DFT results

With rev-vdW-DF2//r²SCAN+rVV10, we obtain for O3 at the β-Si3N4(0001) surface, 6.0 Si–H bonds and 6.0 NH per nm² (coverage 0.67 per nm², reacted: split into OH (with H from the surface, on Si), O (on Si) and O (on N), 2 O-O bonds opened) (remark: not checked against measurements; other products may be lower) a ΔE_ads, reactive, from the gas phase (exothermic < 0) of -4.13 eV.
Calculations on the etch step (*Ge)2(*SiH)Ge• + SF4(g) → (*Ge)2(*SiH)GeF + SF3(g) (the dangling bond taking F from SF4) on H-terminated Si0.5Ge0.5(100)-(2×1) with one H per dimer atom (lateral cell size: 1.22 nm²) with HSE06-D3(BJ)//r²SCAN+rVV10 (remark: not checked against measurements; a structure isn't fully relaxed; its electronic state is in doubt; one random arrangement of the alloy) yield a desorption energy of the gas-phase product of 0.18 eV.
Calculations on the point defect Au(Al) in alpha-alumina (charge -1, spin 1/2, about C1 symmetry, nucleus: O with 3 Al at 1.77 to 1.88 Å and 1 Au at 2.15 Å, 2.15 Å from the atom with the most spin) with HSE06 yield a ¹⁷O HFC principal value Aii (lowest in magnitude) of 4.78 MHz, a ¹⁷O principal hyperfine coupling constant (middle by magnitude) of 6.19 MHz, a principal component of A(¹⁷O) with the largest absolute value of 8.65 MHz and a core correction A1c to the ¹⁷O Fermi-contact hyperfine coupling of -0.93 MHz.
Calculations on magnesium- and hafnium-codoped wurtzite GaN, with 16.7% and 16.7% of cation sites occupied, respectively ((0001) film, 0% biaxial strain, one Ga32Mg8Hf8N48 SQS) with r²SCAN+rVV10 yield a mass density of 6.460 g/cm³, an effective polar phonon wavenumber perpendicular to c of 532 cm^-1 and an effective polar phonon frequency along c of 472 cm^-1.
With HSE06 ΔSCF, we obtain for an O atom (bonded to 1 Si at 1.64 Å and 1 Sb at 2.02 Å with an angle of 144°; bonded to the added Sb; 0.3 Å into the amorphous HfO2 from the interface) at a Si dangling bond (backed by two Si and one O) with Sb in place of the Si (charge 0; 0.1 Å into the Si from the interface) in a stack of (001)Si/HfO2 structure (remark: atoms' shifts narrowly missed their lab check; one small model of the interface) an O 1s chemical shift from the average binding energy in the bulk-like region of the amorphous HfO2 in the absence of the defect of 0.21 eV.
Calculations on the band of the bend of SiH bonded to three Si (2 modes per cell) at the reacting site after the step AsH3(g) → AsH2* + H* (at the two atoms of one dimer (bare Si and bare Si)) on clean Si0.75Ge0.25(001)-(2×1) surface (slab model with a cell area of 2.4 nm²) with PBEsol (remark: the product may have lower forms) yield a harmonic vibrational frequency (intensity-weighted average) of 589 cm^-1.
Calculations on W on Hf's site next to a vacancy of O in monoclinic HfO2 (P21/c) (charge -2, spin 1, on the O site with 3 Hf at a mean 2.08 Å, about C1 symmetry, nucleus: Hf with 7 O at 2.05 to 2.26 Å, 3.73 Å from the atom with the most spin) with r²SCAN on HSE06 geometries (remark: the ground state is unsure) yield a net unpaired spin inside the atomic Voronoi polyhedron of 0.011 electrons.
With rev-vdW-DF2, we obtain for cyclo-C(CH2CH2)CHCHCHCHCH–Ru adsorbed on Ru(10-15) with 13.3 O per nm² preadsorbed (periodic surface cell of 1.35 square nanometres) (remark: the layer rearranges into a higher form than its reference, and a lower one may exist; the search may have missed a lower arrangement of the layer) a shortest Ru(adsorbate)–Ru(surface) bond length of 2.59 angstrom, a Ru-C bond length of the adsorbed species of 2.14 angstrom and a maximum C-C bond length within the adsorbate of 1.53 angstrom.